Simulation summary

| Formula | Symmetry | System | Method | Remark | Result |
|---|---|---|---|---|---|
| Ni(CH2CHCH2)2* → Ni(CH2CHCH2)* + CH2CHCH2* on Cl-precovered, Si-terminated NiSi2(111) (7.8 Cl/nm²) | - | A = 1.15 nm² | rev-vdW-DF2 | this method missed its lab check on clean surfaces' barriers; it may split as it lands; the surface itself rearranges; the layer rearranges into a higher form than its reference, and a lower one may exist | activation barrier from the adsorbed reactant 1.04 eV |
| pristine W(110) | - | ordered monolayer of the phosphonic acid C11H26NO3P (R-PO(OH)2 → RPO3H* + ½ H2, R = 11-aminoundecyl), coverage 3.54 molecules nm⁻², 1 per surface cell | BEEF-vdW on rev-vdW-DF2 geometries | not checked against measurements | reaction energy per molecule (from the uncoated surface and the gas, negative if favourable) -2.99 eV; work function of the uncoated surface 5.05 eV |
| bare Rh(111) surface | - | band of the antisymmetric Mo-F stretch of F bonded to Mo and Rh (the lower in wavenumber of 2 such; one mode per cell) at the reacting site after the step MoF6 → MoF5* + F*, simulation cell of 1.0 nm² | DFT-PBEsol | such values missed their lab check in r2SCAN+rVV10; the product may have lower forms | harmonic wavenumber 394 cm-1 |
| substrate-free Hf0.5Zr0.5O2 film with a thickness of 6 cation layers, cut parallel to the (111) plane of the polar Pca21 crystal | - | P along c, Hf/Zr alternating planes, 1×2, +P face capped with 2 OH⁻ and −P face with 2 H⁺, 2×Y_Hf and 1×V_O per 91 Å² cell, dopants in the centre layers | r²SCAN+rVV10 | not checked against measurements; sensitive to the arrangement of H; its sign can depend on which middle layer the dopants took | change on doping in the vacuum-level step (polarization's positive face minus polarization's negative face) 0.07 eV |
| clean Si(001)-(2×1) surface | - | band of the Si-H stretch of SiH bonded to B, two Si and Sn (one mode per cell) at the reacting site after the step BH3(g) → BH2* + H* (at the two atoms of one dimer (bare Si and bare Sn)), simulation cell of 2.4 nm² | DFT-PBEsol | not checked against measurements; the product may have lower forms | infrared intensity (per cell, field normal to the surface) 3.5 km/mol |
| 3C-SiC | F-43m | Fe on Si's site, net spin 2 μB at charge +2 and 1 μB at charge +1 | DFT (r2SCAN) | the spin is unsure; one charge would lose its carrier to a band; such values missed their lab check | relaxation energy (charge +2, from the geometry of charge +1) 0.16 eV; Huang Rhys factor (charge +2, from the geometry of charge +1) 1.9; effective phonon energy (charge +2, along the +2/+1 configuration coordinate) 62 meV; relaxation energy (charge +1, from the geometry of charge +2) 0.16 eV; Huang Rhys factor (charge +1, from the geometry of charge +2) 1.9; effective phonon energy (charge +1, along the +2/+1 configuration coordinate) 65 meV |
| Ru replacing Al at the Σ9 (221) symmetric tilt boundary about [1-10] in CsCl-type NiAl | - | 1 solute atom per 0.74 nm² | RPBE | not checked against measurements; the cut leaves faces that lie above the crystal's plain ones | Rice-Wang change in the work of separation per solute atom (negative if embrittling) (solute at its most stable site on either fracture surface) 0.21 eV |
| beta-gallium sesquioxide | - | complex of a calcium substitutional on gallium and a hafnium substitutional on gallium, 0 charge state, on the gallium site with 6 oxygen neighbors between 1.94 and 2.07 Å | DFT (r2SCAN) | - | Bader charge of O (one atom 1.4 Å from the defect's centre) -1.31 e; Bader charge of O (one atom 1.6 Å from the defect's centre) -1.34 e; Bader charge of O (mean over 2 atoms 2.6 Å from the defect's centre) -1.32 e; Bader charge of O (mean over 2 atoms 2.7 Å from the defect's centre) -1.33 e; Bader charge of O (one atom 3.4 Å from the defect's centre) -1.31 e; Bader charge of O (one atom 3.5 Å from the defect's centre) -1.34 e |
| bare Al(111) surface | - | reaction Me* → CH2* + H* (ligand's decomposition on a metal; following CH4 → Me* + H), surface supercell of 1.10 nm² | r²SCAN+rVV10 | - | zero-point correction to the activation barrier -0.19 eV; zero-point correction to the reaction energy -0.16 eV |
| hydroxylated α-cristobalite SiO2(101) (single silanols, 4.9 OH/nm²) | - | band of the O-H stretch of OH bonded to Si (one mode per cell) at the reacting site after the step O-HfCl3* + H → O-HfCl2* + HCl (earlier: HfCl4 binds at O-H and loses Cl as HCl), simulation cell of 1.6 nm² | rev-vdW-DF2 | not checked against measurements; the product may have lower forms | infrared intensity (per cell, field normal to the surface) 43 km/mol |
| amorphous InGaZnO_x (In/Ga/Zn molar ratio 10/1/1) | - | In atom (bonded to 5 O; 3.28 Å from the defect) at interstitial H (charge -1; as H on metal; nearest metals In at 1.8 Å, Zn at 2.7 Å, In at 2.9 Å, In at 3.3 Å and Ga at 3.3 Å) | DFT (r2SCAN) | such values missed their lab check, which had only other elements; a learned potential made the glass; the structure isn't a minimum in HSE06; usually not the lowest form at this charge | quadrupole coupling C_Q of ¹¹⁵In 175 MHz; field-gradient asymmetry η 0.34 |
| amorphous In2O3 | - | In atom (with a share of the trapped electrons; neighbours O at 2.08, 2.09, 2.15 and 2.47 Å; nearest metal In at 2.82 Å; 4.18 Å from the defect) at interstitial H (charge -1; as a hydroxyl; nearest metals In at 2.5 Å, In at 2.6 Å, In at 2.8 Å, In at 2.9 Å and In at 3.3 Å) | DFT (r2SCAN) | not checked against measurements; a learned potential made the glass; it may ionize in a larger cell; metals trap two of the electrons, and in HSE06 such forms are almost never as stable as charge +1; without the cell's charged background, about 0.2 eV higher per unit of positive charge; with the core hole its sign may differ | initial-state In 1s binding-energy shift (relative to its element's mean in the defect-free film) 0.44 eV; initial-state In 1s binding-energy shift (relative to the same atom without the defect) -0.12 eV |
| oxygen vacancy near the a-ZrO2/a-Al2O3 interface | - | 1.8 Å into the amorphous ZrO2 from interface 1, total charge 0, reaction: the O vacancy + H2 → 2 H on its cations | HISS | one path at one site in one model; not checked against measurements | energy of the final state relative to the neutral site alone and H2 in the gas -1.21 eV |
| amorphous InGaZnO_x (In/Ga/Zn molar ratio 2/1/2) | - | In atom (with a share of the trapped electrons; neighbours O at 2.10, 2.15, 2.32 and 2.49 Å; nearest metal Zn at 2.54 Å; 1.97 Å from the defect) at an O vacancy with one H 2.2 Å away (charge -1; as H on metal; the missing O was bonded to 2 In and 1 Zn; the metals nearest to the vacant site are Zn at 1.7 Å, In at 2.0 Å, In at 2.4 Å, Zn at 2.9 Å and Ga at 3.5 Å) | DFT (r2SCAN) | such values missed their lab check, which had only other elements; a learned potential made the glass; metals trap two of the electrons, and in HSE06 such forms are almost never as stable as charge +1 | quadrupole coupling C_Q of ¹¹⁵In -451 MHz; field-gradient asymmetry η 0.44 |
| hafnium(III) nitride (HfN) | #225 | Nb in solid solution, Δμ_i ≤ 0 and vacancy E_f ≥ 0 as the only bounds on the rich limits, no limits from other compounds | optB86b-vdW on r²SCAN geometries | not checked against measurements | equilibrium activation energy of diffusion as an interstitial, from its most stable site (Hf-rich) 11.59 eV; equilibrium activation energy of diffusion as an interstitial, from its most stable site (N-rich) 13.25 eV |
| aqueous reaction HOCl + H16Si10 (SMILES [SiH2]1[SiH]2[SiH2][SiH]3[SiH2][SiH]1[SiH2][SiH]([SiH2]2)[SiH2]3) → HCl + H16OSi10 (SMILES O[Si]12[SiH2][SiH]3[SiH2][SiH]([SiH2][SiH]([SiH2]3)[SiH2]1)[SiH2]2) | - | undissociated species, c = 1 mol/L, pure H2O as implicit solvent only | ωB97M-V/C-PCM//B3LYP-D4 | checked against only a few measurements | Gibbs energy of reaction at 25 °C -310.3 kJ/mol |